Task: estimate the SCAN+rVV10 result for Sc3Hf2ZrNi6 [#12] (remark: doubtful: it includes the strain energy of another functional's geometry).
Answer: energy of mixing from ScZrNi2 and ScHfNi2 in the P4/mmm structure -0.191 meV/atom